Calculated properties

Calculations on the reaction SiHF2* → SiF2* + H* on Si-terminated tetragonal WSi2(112) with rev-vdW-DF2 (remark: not checked against measurements) yield an energy change of the surface reaction, each species adsorbed on its own of -0.26 eV.
With ωB97M-V//r2SCAN+rVV10, we obtain for the reaction SiH3* + H* → SiH2* + H2(g) (elimination from an adsorbed fragment; the group's H leaves with the other site's H, and its Si atom bonds to that site) at two neighbouring atoms of a step's edge (C-SiH3 and C-H) on 4H-polytype SiC, (0001) surface with bilayer steps, remaining dangling bonds terminated by H (2.62 nm² cell) (remark: not checked against measurements) an activation energy from the start of the reaction path of 3.61 eV and an Eb,rev referenced to the adsorbed products of 1.10 eV.
Calculations on a surface Ru atom (bonded to 6 Al and 4 Ru, and to O of the adsorbate; level with the adsorbate-free surface's top heavy atom) beside reacted Si(OEt)4 (split into C6H15O3Si (on Al and Ru) and C2H5O (on Al and Ru)) on clean RuAl(110) (coverage 1.00 per nm²) with PBEsol ΔSCF on r2SCAN+rVV10 geometries (remark: its lab check passed, but had no case like this; other products may be lower) yield a Ru 3d5/2 core-level shift with respect to the substrate line of 0.09 eV.
Calculations on Li on Ga's site next to a vacancy of O in β-Ga2O3 (space group C2/m) (in its lowest form at each charge) with DD-r2SCAN (remark: not checked against measurements) yield a defect relaxation volume for q = 0 of 1.4 Å^3, a strain derivative of the formation energy in charge state 0 under tensile biaxial strain in the (001) plane of -17 meV/% and a strain derivative of the defect formation energy under uniaxial tension along [100], charge state 0 of 35 meV/%.
With LDA on r2SCAN+rVV10 geometries, we obtain for a shorted capacitor of wurtzite Al0.67Sc0.33N (0001) between Al-ended RuAl(001) electrodes (8 cation planes thick, ordered alloy with zigzag chains of the rarer cation, CsCl-type RuAl strained to fit the film, abrupt single-domain model) (remark: the same calculation in r2SCAN+rVV10 missed its lab check; the electrode is strained by up to 5.5%; includes any change in the interface's bonding) an electron barrier change ΔΦn upon polarization switching (away from the electrode minus toward it) of -0.08 eV.
Calculations on an Al atom (in CH5AlN; bonded to N and C, and to 2 N of the surface) of the adsorbed product of the step N-AlMe2* + NH3 → N-AlMe(NH2)* + CH4 (earlier: AlMe3 monomer binds at N-H and loses Me as CH4) on (NH2 + H)/AlN(10-10) (one Al-NH2 bond per top Al, one N-H bond per top N) (coverage 1.08 per nm²) with HSE06 ΔSCF on r2SCAN+rVV10 geometries (remark: its lab check passed, but had no case like this; its calibration, in a metal, may not carry over; the product may have lower forms) yield a BE(Al 2p3/2) relative to E_vac of the surface prior to adsorption (single-line experimental calibration) of 77.27 eV.
With r2SCAN+rVV10, we obtain for pyridine adsorbed on bare monoclinic HfO2(-111) (coverage 0.76 per nm², intact) a shortest bond from adsorbate N to surface Hf of 2.37 angstrom.
With r²SCAN, we obtain for an O atom (bonded to 2 In and 2 Ga; 3.37 Å from the defect) at an O vacancy (charge 0; the missing O was bonded to 1 In and 2 Ga; nearest metals Ga at 1.6 Å, In at 1.6 Å, Ga at 2.7 Å, Ga at 3.0 Å and In at 3.2 Å) in amorphous In-Ga oxide (In:Ga = 1:1) (remark: not checked against measurements; a learned potential made the glass; with the core hole its sign may differ) a ΔEB(O 1s, initial state) with respect to the pristine-film O average of -0.23 eV and an initial-state ΔBE(O 1s) vs. the same atom without the defect of -0.37 eV.
With ωB97M-V//r2SCAN+rVV10, we obtain for aniline adsorbed on fluorinated α-Al2O3(0001), with 15.3 bridging F per nm² (coverage 0.73 per nm², intact) (remark: not checked against measurements) an adsorbate binding energy Eb (more negative = stronger binding) of -0.55 eV.
With RPBE on rescaled r2SCAN geometries, we obtain for a free-standing 1.14 nm thick (100) film of Rh (space group Fm-3m) (6 atomic layers, 300 K, current along [001]) (remark: not checked against measurements) a ballistic conductance per unit width at E − EF = -0.2 eV of 27.9 G₀/nm, a ballistic conductance per unit width at E − EF = -0.1 eV of 28.2 G₀/nm, a ballistic conductance per unit width at E − EF = +0.1 eV of 26.4 G₀/nm and a ballistic conductance per unit width at E − EF = +0.2 eV of 27.4 G₀/nm.
Calculations on V_N near the Si3N4/Si(111) interface (4.2 Å into the amorphous Si3N4 from interface 2, at a site bonded to 3 Si) with TASK (remark: one site in one model; includes a wider rearrangement of the stack; not converged with the cell's size; the same calculation in HSE06 missed its lab check) yield an ε(+1/0) − E_VBM, Si of 0.51 eV.
With PBE0-D3(BJ), we obtain for the gas-phase reaction GeCl3(NHMe) → GeHCl3 + HN=CH2 an absolute wavenumber of the transition state's imaginary normal mode of 800 1/cm, a breaking C-H bond length in the transition state of 1.839 angstrom, a breaking Ge-N bond length in the transition state of 1.951 angstrom and a dTS(Ge-H), forming bond of 1.693 angstrom.